Simulation summary

* hexagonal BiScTe3 (space group P63mc): r2SCAN+rVV10 net magnetization 0.0 μB per atom
* tetragonal Mn2S5SiZn (space group I4/mmm): r2SCAN+rVV10 net magnetization 0.0 μB per atom
* orthorhombic GaRuSb3Y (space group Cmce): r2SCAN+rVV10 net magnetization 0.0 μB per atom
* monoclinic Bi2PoTe2 (space group P21/m): r2SCAN+rVV10 net magnetization 0.0 μB per atom